r2SCAN ΔSCF on r2SCAN+rVV10 geometries predicts that a surface Mo atom (bonded to 10 Mo, and to 2 C of the adsorbate; level with the adsorbate-free surface's top heavy atom; one of 3 alike) beside intact adsorbed benzaldehyde on adsorbate-free Mo(110) (coverage = 0.89/nm2) (remark: its lab check passed, but had no case like this) has a binding energy of the Mo 3d5/2 photoemission line (zero at the Fermi level, calibrated using one measured line) of 227.81 eV, a Mo 3d5/2 binding energy shift relative to the substrate peak of -0.08 eV, an initial-state contribution to the substrate-referenced molybdenum 3d5/2 binding-energy shift of -0.01 eV and a final-state (screening) contribution to the Mo 3d5/2 binding energy shift from the substrate line of -0.07 eV.